Calculated properties

| crystal | system | functional | mean Born effective charge of O (perpendicular to c) [e] | mean Born effective charge of O (along c) [e] |
|---|---|---|---|---|
| wurtzite ZnO co-doped with Li (8.33% of cation sites) and Y (8.33% of cation sites) | stress-free, one quasi-random Zn40Li4Y4O48 cell | r²SCAN+rVV10 | -2.09 | -2.14 |